DFT results

PBEsol predicts that C3NbTa2 (P-3m1) (at the lattice parameters of HfTa2C3) has an intrinsic resistivity at 300 K of 21.4 micro-ohm cm.